RhCu$_3$Ga$_3$ in P6$_3$/m by r2SCAN => CIELAB lightness L* 76, CIE a* 5, b* -2, C*$_{ab}$ 5
Ca2Au2Hg3 in Cmmm by r2SCAN => CIELAB lightness L* 85, CIE a* 0.00, b* 2, C*$_{ab}$ 2
Ba$_2$Au$_3$Al$_4$Sn in P-4m2 by r2SCAN => CIELAB lightness L* 79, CIE a* 1, b* 6, C*$_{ab}$ 6
CaY$_2$Ag$_6$ in P6/mmm by r2SCAN => CIELAB lightness L* 87, CIE a* 0.00, b* 8, C*$_{ab}$ 8
BiAs3 in R-3m by r²SCAN+rVV10 => CIELAB lightness L* 76, CIE a* 0.00, b* -1, C*$_{ab}$ 1
Sr3Zn2Sn4 in C2/m by r2SCAN => CIELAB lightness L* 75, CIE a* 0.00, b* 2, C*$_{ab}$ 2
V$_3$B$_4$ in Immm by r2SCAN => CIELAB lightness L* 78, CIE a* 0.00, b* 5, C*$_{ab}$ 5
La$_2$Ni$_4$PtAs$_3$ in P-4m2 by r2SCAN => CIELAB lightness L* 74, CIE a* 1, b* 4, C*$_{ab}$ 5
Sc6Mo7 in R-3m by r2SCAN => CIELAB lightness L* 83, CIE a* -2, b* 6, C*$_{ab}$ 6
Sr$_2$Rh$_4$Sn$_3$ in Cmce by r2SCAN => CIELAB lightness L* 78, CIE a* 2, b* 5, C*$_{ab}$ 5
Ba$_2$ZnIn$_3$Sn$_4$ in P-4m2 by r2SCAN => CIELAB lightness L* 82, CIE a* 0.00, b* 0.00, C*$_{ab}$ 0.00
Hf$_3$AuC in Cmcm by r2SCAN => CIELAB lightness L* 76, CIE a* 0.00, b* 11, C*$_{ab}$ 11